scandium palladium silver oxide (Sc<sub>3</sub>PdAg<sub>3</sub>O<sub>8</sub>) [C2/m] | HLE16 | calculated gap between filled and empty levels 1.228 eV
La2Ni2Ga [Cmmm], (100) surface, 9.8 Å film | HSEsol+SOC | work function 3.0 eV